Si-H bond scission in Si(SiH₃)(OH)₂-H by OH⁻ and N(CH₃)₄⁺ in aqueous solution (model of silicon), 3 extra explicit H2O, [preassociated etchant] = 1 M, associative mechanism; ωB97M-V/SMD//B3LYP-D4 (remark: this method missed its lab check; no saddle was found, so a constrained structure stands in for it); electronic energy of transition state 1 (silicon–oxygen bond formation) referenced to the infinitely separated reactants -50.6 kJ/mol